| Formula | Method | Remark | Segregation energy relative to the most stable site in bulk Mo (negative = favourable) [eV] |
|---|---|---|---|
| Nb diffusion along the Σ7 (321)[-111] symmetric tilt grain boundary in bcc Mo | DFT-r2SCAN | this method missed its lab check | -0.27 |